DFT-r2SCAN run on Al1 Gd1 Ni1 (P-62m), Zr at the Gd position, 1 in every 9 substituted finished: electronic density of states near the Fermi level (within about 0.4 eV) = 0.679 states/eV per atom, DOS spin polarization near EF = 5.93 %, net spin magnetic moment per cell = 58.81 μ_B, maximum site-projected spin moment = 7.165 μ_B
DFT (LDA) run on B2 Ca1 Ir2 (Fddd), (010) surface, 6.9 Å thick film finished: electron work function = 4.64 eV
DFT-HSE06 run on ordered CdSn0.5Ge0.5As2 (I-4), (100) surface, 12.0 Å thick film finished: calculated minimum vertical band gap = 1.130 eV
PET-MAD-S 1.6+D3(BJ) (machine-learned potential) run on ordered YSc0.5In0.5N2 (C2/m), Cd at the In position, 1 in every 4 substituted finished: energy of substitution = 1.07 eV
DFT-PBEsol run on Al3 La3 Si1 (Imm2) finished: lowest zone-center optical phonon frequency (negative if imaginary) = 59.21 cm-1
DFT-r2SCAN run on O7 Se1 Te2, vanadium at the Te position in a sheet, 1 in every 8 substituted finished: energy of substitution = -3.88 eV
DFT-r2SCAN run on Ag2 Al1 Cu3, (001)-oriented slab, slab thickness of about 13 Å, indexed in the ordered cell, Ag atoms nearest the surface replaced with Ni finished: electron work function = 4.71 eV
DFT-HSE06 run on Bi1 Ca1 Cl1 S2 (C2/m) finished: calculated band-gap energy = 2.80 eV
GAM run on K1 P1 Zn1 (P6_3/mmc), (11-20) surface, 4.0 Å thick film finished: E_vac − E_CBM = 1.60 eV
DFT-HSE06 run on 2H-CuAlO2 (P63/mmc) finished: calculated maximum gap around the Fermi energy = 3.499 eV, calculated energy gap between occupied and unoccupied states = 3.499 eV
DFT-HSE06 run on Al8 Fe4 La1 (I4/mmm), neutral O interstitial defect, 26-atom host supercell, chemical potentials taken from the elemental phases (remark: doubtful: it includes the strain energy of another functional's geometry) finished: formation energy E_f = -2.53 eV
r2SCAN+SOC run on Ga1 Pd1 Sc1 (P-6m2), (11-20) surface, 6.5 Å thick film finished: electronic density of states near the Fermi level (within about 0.2 eV) = 0.826 states/eV per atom
MACE-MPA-0 (machine-learned potential) run on Cs5CuBi2 (R-3m), (11-20) surface, 9.7 Å film finished: surface energy γ = 0.17 J m⁻²
DFT-PBEsol run on Ba3SnN (Pm-3m), Ge substituting for Sn, 1 in 8 finished: energy of substitution = 0.69 eV
PET-OMat-S (machine-learned potential) run on orthorhombic chromium monoboride, (100) surface, 4.3 Å thick film finished: surface energy γ = 3.97 J m⁻²
DFT-r2SCAN run on La3Rh2CuIn3 (P31m) finished: a-axis lattice constant = 7.604 angstrom, c-axis lattice parameter = 4.160 angstrom
PET-MAD-S 1.6 (machine-learned potential) run on Cu1 Mg1 S2 (P3m1), (11-20) surface, 5.7 Å thick film finished: surface energy γ = 0.57 J m⁻²
DFT-r2SCAN run on ordered ScVGe0.5Si0.5 (P4mm), Ga at the Ge position, 1 in every 4 substituted finished: energy of substitution = 0.91 eV
SOGGA run on Al1 Fe3 Ga1 (R-3m) finished: electronic density of states near the Fermi level (within about 0.4 eV) = 0.743 states/eV per atom, DOS spin polarization near EF = -25.19 %, maximum site-projected spin moment = 1.845 μ_B
DFT-PBEsol run on Ge1 Ti1 Zr1 (Ima2) finished: volume per atom = 17.7 Å³ per atom
TM run on Au1 K1 P1 Rb1 (Ama2) finished: calculated maximum gap around the Fermi energy = 0.999 eV, calculated energy gap between occupied and unoccupied states = 0.999 eV
DFT-PBEsol run on Ag5BiTe6 (C2/m) (remark: without LO-TO splitting) finished: top zone-centre optical mode = 144 cm-1
N12 run on Ga2 Ru2 Sc1 (P4/mbm), Cd at the Ga position, 1 in every 12 substituted finished: electronic density of states near the Fermi level (within about 0.4 eV) = 0.452 states/eV per atom
DFT-r2SCAN run on RuBiSb (P21/c), (010) surface, 6.8 Å film (remark: doubtful: the gap is so narrow that the bands may be crossed or inverted) finished: calculated band-gap energy = 0.06 eV